{"compound": "orthorhombic ZnGeN2", "method": "the Wannier-Mott model (on r2SCAN's masses and permittivity)", "remark": "by the Wannier-Mott model", "theoretical excitonic binding energy entering the optical bandgap [eV]": 0.06}
{"compound": "orthorhombic InAl2N3", "space_group": "Cmc21", "method": "the Wannier-Mott model (on r2SCAN's masses and permittivity)", "remark": "by the Wannier-Mott model", "theoretical excitonic binding energy entering the optical bandgap [eV]": 0.10}